Calculated properties

DFT-PBE gives Al₄Mn₃Si₂ in C2, monoclinic a max. atomic spin moment m_s of 0.880 μ_B.